Simulation summary

PBEsol on r2SCAN+rVV10 geometries gives an unsupported 2-cation-layer (001) slab cleaved from ferroelectric o-HfO$_2$ (Pca21) (polar axis c, 1×2 cell, with 1 × (O²⁻ added on the positive face and O²⁻ taken off on the negative face) per 52 Å² cell, faces named by its polarization as cut) (remark: not checked against measurements) an energy of the crystal that it was cut from relative to the bulk monoclinic (P21/c) phase of 60.0 meV per cation.

LDA on r2SCAN+rVV10 geometries predicts that an unsupported 8-cation-layer (011) slab cleaved from ferroelectric o-ZrO$_2$ (Pca21) (polar axis c, with 1 × (3 O replaced by 2 N) on each face per 38 Å² cell) (remark: not checked against measurements) has an energy of the crystal that it was cut from relative to the bulk monoclinic (P21/c) phase of 40.1 meV per cation.